Simulation summary

crystal & system & functional & remark & result \\
\hline
*O₃ → *O₂ + *O over Ru(101̄1) & - & optB88-vdW//rev-vdW-DF2 & the same calculation in rev-vdW-DF2 missed its lab check; it probably has a faster way to split; no saddle, as the path falls straight to the products; a reactant or product has no intact minimum & energy of the proposed path's top relative to the gas-phase reactant -4.33 eV \\
reaction Al(CH3CH(CH3)O)(CH3)2* → Al(CH3CH(CH3)O)(CH3)* + CH3* on Al-terminated Al3Ti(110) & - & rev-vdW-DF2 & this method missed its lab check; no saddle, as the path falls straight to the products; a reactant or product has no intact minimum & energy of the proposed path's top relative to the gas-phase reactant -1.86 eV \\
the reaction O2* → 2 O* on Al/Ni-terminated NiAl(110) & - & optB88-vdW//rev-vdW-DF2 & the same calculation in rev-vdW-DF2 missed its lab check; it probably has a faster way to split; no saddle, as the path falls straight to the products; a reactant or product has no intact minimum & energy of the proposed path's top relative to the gas-phase reactant -1.97 eV \\
the reaction BHF2* → BF2* + H* on Ir(111) & - & optB88-vdW//rev-vdW-DF2 & the same calculation in rev-vdW-DF2 missed its lab check; no saddle was found on the path; a reactant or product has no intact minimum & energy of the proposed path's top relative to the gas-phase reactant -0.25 eV \\
*SiH₃I → *SiH₃ + *I over Mo(111) & - & rev-vdW-DF2 & this method missed its lab check; it probably has a faster way to split; no saddle, as the path falls straight to the products; a reactant or product has no intact minimum & energy of the proposed path's top relative to the gas-phase reactant -2.33 eV \\
the reaction MoO2Cl2* → MoO2Cl* + Cl* on Si-terminated tetragonal MoSi2(112) precovered with 8.1 Cl per nm² & 1.24 nm² cell & optB88-vdW//rev-vdW-DF2 & the same calculation in rev-vdW-DF2 missed its lab check on clean surfaces' barriers; the layer has a lower arrangement that the search missed; the surface itself rearranges; the layer rearranges into a higher form than its reference, and a lower one may exist; may include a further rebuilding of the surface; no saddle was found on the path & energy of the proposed path's top relative to the gas-phase reactant -0.71 eV; energy of the proposed path's top less that on the clean surface, both relative to the gas 2.09 eV \\
reaction Cu(acac)2* → Cu(acac)* + acac* on Al-terminated θ-CuAl2(001) precovered with 1.6 CH3CH(CH2)CH3 per nm² & 1.83 nm² cell, acac: acetylacetonate & RPBE//rev-vdW-DF2 & the surface itself rearranges; counts from the reactant's rearranged layer; no saddle, as the path falls straight to the products & energy of the proposed path's top relative to the gas-phase reactant -1.54 eV \\
*O₃ → *O₂ + *O over Ni(111) & - & rev-vdW-DF2 & this method missed its lab check; it probably has a faster way to split; no saddle, as the path falls straight to the products & energy of the proposed path's top relative to the gas-phase reactant -2.48 eV \\